First-principles data

We ran MACE-MPA-0 (machine-learned potential) on RhNiZn2 (P4/mmm) and found that its lowest ω_opt(Γ) (< 0 if imaginary) is 82.64 cm-1.

We ran PET-OMAD-S (machine-learned potential) on Cd3Ag3Al2 (P-62m) and found that its Voigt–Reuss–Hill shear modulus is 17.33 GPa, its Hill-averaged Young's modulus is 48.26 GPa, its elastic stiffness constant C11 is 100.6 GPa, its elastic stiffness constant C12 is 58.31 GPa, its elastic stiffness constant C13 is 57.59 GPa and its elastic stiffness constant C33 is 125.0 GPa.

When Ta2WMoN4 (Pmm2) is calculated with r2SCAN meta-GGA, the E_form is -0.80 eV atom⁻¹.

We ran OFR2 on LaPtAs (I41md) and found that its near-Fermi-level density of states (DOS, window half-width ≈ 0.2 eV) is 0.452 states/eV per atom.

We ran AM05 on ordered W0.75Mo1.25Ta (Imm2) (remark: doubtful: it includes the strain energy of another functional's geometry) and found that its mixing enthalpy with respect to Fm-3m WMo3 and Fm-3m WTa3 is -98.50 meV per atom.

We ran GGA-PBEsol on La2RuLi3 (R-3m) and found that its volume per atom is 20.4 Å³ per atom.

We ran HSE06 hybrid DFT on silver tetraiodocadmate (Ag2CdI4) (I-42m) (biaxial ε∥ = -2.4%, (100) plane) and found that its lowest ω_opt(Γ) (< 0 if imaginary) is 29.08 cm-1.

We ran AM05 on Ga3Al2P2Sb3 (R3m) (biaxial ε∥ = +1%, (0001) plane) and found that its calculated Eg is 0.21 eV.

When D022 VPd3 (I4/mmm) is calculated with r2SCAN meta-GGA, the lattice constant a is 3.856 angstrom, the lattice parameter c is 7.785 angstrom, the mass density is 10.62 g/cm^3, the mean nearest-neighbour distance is 2.726 angstrom, the shortest center-to-vertex distance in the Pd coordination polyhedron is 2.726 angstrom and the longest Pd–neighbour distance in the first coordination sphere is 2.739 angstrom. Measurements on it find a = 3.847, c = 7.753 Å (D022).

When BaSr3SiGe3 (Pmm2) is calculated with vdW-DF-cx, the volume per atom is 29.1 Å³ per atom.

When Mo3Ir (P2/m) is calculated with AM05 (remark: doubtful: it includes the strain energy of another functional's geometry), the E_form is 0.05 eV atom⁻¹.

We ran DFT-LDA on potassium lithium tungstate (KLiWO4) (I-4) (remark: doubtful: it relaxed to a cell whose proportions differ from the given one's by over 8%) and found that its lowest ω_opt(Γ) (< 0 if imaginary) is 134.0 cm-1.